| Compound | Space group | Theory | Result |
|---|---|---|---|
| In2AlB3N6 | #174 | PBE+D3(BJ) | hole eff. mass (directional harmonic avg.) 2.109 m0 |
| ScInSi2O7 | #5 | DFT (PBE) | minimum distance from Sc to its nearest neighbors 2.101 angstrom; longest Sc bond length in the first coordination shell 2.198 angstrom |